First-principles data

crystal	space group	functional	density of states within about 0.2 eV of the Fermi level [states/eV per atom]	Drude plasma energy (mean over directions) [eV]	Drude plasma energy (in the basal plane) [eV]	Drude plasma energy (along c) [eV]	resistivity times mean free path, ρλ (mean over directions) [10⁻¹⁶ Ω m²]	resistivity times mean free path, ρλ (in the basal plane) [10⁻¹⁶ Ω m²]
WSn	P6/mmm	r2SCAN	0.511	4.917	4.091	6.251	13.05	17.80